With PBEsol, Reuss's bound at 300 K, we obtain for Ca4MgRh6Sb6 (Im-3m, No. 229) a PBEsol Reuss bulk modulus K_R at 300 K of 87.2 GPa.

With r²SCAN, we obtain for P2Rb2Sn (Ibam, No. 72) an average volume per atom of 34.3 Å³ per atom.